Formula; Space group; System; Theory; Remark; ΔEB(Ga 2p) w.r.t. perfect bulk (initial-state approx., 1 atom, 1.9 Å from defect center) [eV]; ΔEB(Ga 2p) w.r.t. perfect bulk (initial-state approx., 1 atom, 2.4 Å from defect center) [eV]; ΔEB(Ga 2p) w.r.t. perfect bulk (initial-state approx., 1 atom, 2.5 Å from defect center) [eV]; Initial-state Ga 2p ΔBE referenced to the defect-free host (1 atom, distance to defect center 2.9 Å, algebraic minimum over 2 nonequivalent sites at that distance) [eV]; Ga 2p BE shift vs. defect-free bulk in the initial-state approximation (single atom 2.9 Å from the defect centre, higher-valued of 2 environments at this distance) [eV]; ΔEB(Ga 2p) w.r.t. perfect bulk (initial-state approx., 1 atom, 3.0 Å from defect center) [eV]
wurtzite GaN; P63mc; fluorine interstitial, charge +1; r2SCAN; such values missed their lab check, which had only other elements; 0.89; 0.60; 0.59; 0.35; 0.60; 0.35